Simulation summary

bare ruthenium(0001) versus amorphous TiO2, OH coverage 4.1 nm⁻², initial uptake of tetrakis(dimethylamido)titanium after the inhibitor (dimethylamino)trimethylsilane (100 Pa; a full layer wherever it stays), P_prec = 10 Pa / transition-state theory on rev-vdW-DF2//r2SCAN+rVV10 (no better than guessing on published processes) (remark: this method missed its lab check on sticking probabilities; first steps on ideal surfaces, not a film's selectivity; one patch of a glass that a learned potential made; the limits are for a further step that takes 1 s or no time; this approach missed its lab check on selectivity; uptake on Ru(0001) may be too high; uptake on TiO2 is rough) / lower limit of log10 of the uptake rate on Ru(0001) over that on TiO2 (150 °C) 15.2 / lower limit of log10 of the uptake rate on Ru(0001) over that on TiO2 (250 °C) 12.4 / lower limit of log10 of the uptake rate on Ru(0001) over that on TiO2 (350 °C) 10.5 / upper limit of log10 of the uptake rate on Ru(0001) over that on TiO2 (150 °C) 18.3 / upper limit of log10 of the uptake rate on Ru(0001) over that on TiO2 (250 °C) 15.0 / upper limit of log10 of the uptake rate on Ru(0001) over that on TiO2 (350 °C) 12.7